Calculated properties

V11Mn (space group Immm) by PET-OMat-S (machine-learned potential) → Voigt–Reuss–Hill shear modulus 19.76 GPa, Young's modulus (Voigt–Reuss–Hill average) 57.18 GPa, VRH Poisson's ratio 0.447, longitudinal sound velocity vl (polycrystalline) 5.623 km s⁻¹, polycrystalline transverse sound velocity 1.746 km s⁻¹, θD from elastic constants 251.0 K
SrPdBr6 (space group R-3) by r2SCAN → Voigt–Reuss–Hill shear modulus 8.83 GPa, Young's modulus (Voigt–Reuss–Hill average) 23.61 GPa, C11 35.92 GPa, C12 15.42 GPa, C13 18.67 GPa
NbPtGe (space group Pnma) by PET-MAD-S 1.6 (machine-learned potential) → Voigt–Reuss–Hill shear modulus 49.99 GPa, Young's modulus (Voigt–Reuss–Hill average) 138.1 GPa, VRH Poisson's ratio 0.381, longitudinal sound velocity vl (polycrystalline) 4.566 km s⁻¹, polycrystalline transverse sound velocity 2.004 km s⁻¹, θD from elastic constants 267.1 K
Cs2SO3 (space group P-3m1) by PET-OMAD-S (machine-learned potential) → Voigt–Reuss–Hill shear modulus 7.21 GPa, Young's modulus (Voigt–Reuss–Hill average) 19.25 GPa, VRH Poisson's ratio 0.335, longitudinal sound velocity vl (polycrystalline) 2.641 km s⁻¹, polycrystalline transverse sound velocity 1.315 km s⁻¹, θD from elastic constants 154.6 K
Hg6Cu (space group R-3m) by PBEsol (remark: doubtful: it relaxed to a cell whose proportions differ from the given one's by over 8%) → Voigt–Reuss–Hill shear modulus 6.65 GPa, Young's modulus (Voigt–Reuss–Hill average) 19.53 GPa, VRH Poisson's ratio 0.470
Sc2V2SiGe (space group I4mm) by PET-OMat-S (machine-learned potential) → Voigt–Reuss–Hill shear modulus 50.10 GPa, Young's modulus (Voigt–Reuss–Hill average) 130.7 GPa, C11 137.9 GPa, C12 115.3 GPa, C13 70.43 GPa, C33 217.3 GPa
NaIn2Br3 (space group C2/c), C2 order with 56% unlike pairs by SevenNet-l3i5 (machine-learned potential) → Voigt–Reuss–Hill shear modulus 5.07 GPa, Young's modulus (Voigt–Reuss–Hill average) 13.36 GPa, maximum phonon frequency at Γ (simulation cell) 116.4 1/cm, configurational energy (Immm ordering taken as zero) 3.342 meV/atom, VRH Poisson's ratio 0.317, longitudinal sound velocity vl (polycrystalline) 2.216 km s⁻¹
LuMnRh2 (space group Pmmm) by PET-OMat-S (machine-learned potential) → Voigt–Reuss–Hill shear modulus 62.28 GPa, Young's modulus (Voigt–Reuss–Hill average) 161.7 GPa, maximum phonon frequency at Γ (simulation cell) 195.7 1/cm, VRH Poisson's ratio 0.298, longitudinal sound velocity vl (polycrystalline) 4.415 km s⁻¹, polycrystalline transverse sound velocity 2.370 km s⁻¹
FeNiPt2 (space group P-1) by PET-OMat-S (machine-learned potential) → Voigt–Reuss–Hill shear modulus 92.23 GPa, Young's modulus (Voigt–Reuss–Hill average) 233.8 GPa, VRH Poisson's ratio 0.267, longitudinal sound velocity vl (polycrystalline) 4.285 km s⁻¹, polycrystalline transverse sound velocity 2.415 km s⁻¹, θD from elastic constants 338.0 K
HfTi5Ga2O2 (space group Amm2) by MACE-MPA-0 (machine-learned potential) → Voigt–Reuss–Hill shear modulus 77.55 GPa, Young's modulus (Voigt–Reuss–Hill average) 202.0 GPa, VRH Poisson's ratio 0.302, longitudinal sound velocity vl (polycrystalline) 6.271 km s⁻¹, polycrystalline transverse sound velocity 3.338 km s⁻¹, θD from elastic constants 460.1 K
Y3AlO6 (space group R3) by MACE-MPA-0 (machine-learned potential) → Voigt–Reuss–Hill shear modulus 68.28 GPa, Young's modulus (Voigt–Reuss–Hill average) 177.9 GPa, C11 277.1 GPa, C12 136.6 GPa, C13 92.49 GPa, C33 194.4 GPa
Tl2MnSiTe4 (space group I-42m) by MACE-MPA-0 (machine-learned potential) → Voigt–Reuss–Hill shear modulus 10.48 GPa, Young's modulus (Voigt–Reuss–Hill average) 27.47 GPa, VRH Poisson's ratio 0.311, longitudinal sound velocity vl (polycrystalline) 2.455 km s⁻¹, polycrystalline transverse sound velocity 1.286 km s⁻¹, θD from elastic constants 133.7 K
Fe3Rh2PtNi2 (space group Cm) by PET-OMat-S (machine-learned potential) → Voigt–Reuss–Hill shear modulus 73.69 GPa, Young's modulus (Voigt–Reuss–Hill average) 187.6 GPa, VRH Poisson's ratio 0.273, longitudinal sound velocity vl (polycrystalline) 4.613 km s⁻¹, polycrystalline transverse sound velocity 2.579 km s⁻¹, θD from elastic constants 364.9 K
Ba2HfZrSb4 (space group P2/m) by PET-MAD-S 1.6 (machine-learned potential) → Voigt–Reuss–Hill shear modulus 30.43 GPa, Young's modulus (Voigt–Reuss–Hill average) 75.91 GPa, VRH Poisson's ratio 0.247, longitudinal sound velocity vl (polycrystalline) 3.702 km s⁻¹, polycrystalline transverse sound velocity 2.146 km s⁻¹, θD from elastic constants 222.4 K
Pd5PbSb (space group P4/mmm) by PET-OMAD-S (machine-learned potential) → Voigt–Reuss–Hill shear modulus 39.80 GPa, Young's modulus (Voigt–Reuss–Hill average) 109.1 GPa, C11 174.3 GPa, C12 117.4 GPa, C13 126.7 GPa, C33 175.3 GPa
Ba3SiO (space group Pm-3m) by r2SCAN → Voigt–Reuss–Hill shear modulus 27.53 GPa, Young's modulus (Voigt–Reuss–Hill average) 68.14 GPa, C11 84.81 GPa, C12 22.49 GPa, C44 25.35 GPa, VRH Poisson's ratio 0.237